With GGA-PBEsol, we obtain for Ge_C in Si₅C [Cmc2₁] (1 in 6) a substitution energy of -1.1 eV.

With PBEsol0, we obtain for Zn₂SnCaO₄ [Pmm2] a computed band gap of 2.8 eV.

Calculations on RuCo2NiRh2Al6 [Pmm2] with HISS yield a volume of 12 Å³ per atom.

Calculations on Mg_Li in HgLiCsSe₂ [I4̄m2] (1 in 5) with HSE (remark: doubtful: it includes the strain energy of another functional's geometry) yield a substitution energy of 0.9 eV.

With r²SCAN, we obtain for In₈As₇Sb [I4̄2m] a lattice constant a of 6.173 Å and a lattice constant c of 24.59 Å.

Calculations on Ga₅N₂P₂As [Imm2] with r²SCAN (remark: doubtful) yield a hole mass (harmonic mean over directions) of 0.235 m_e.

Calculations on the (110) facet of AlCuNb [I4mm] (8.1 Å film) with r2SCAN+SOC yield a density of states within about 0.2 eV of the Fermi level of 0.517 states/eV per atom.

With HSE, we obtain for Zn₃CdMg₂S₆ [Cm] a lattice constant a of 20.61 Å, a lattice constant b of 3.943 Å and a lattice constant c of 6.420 Å.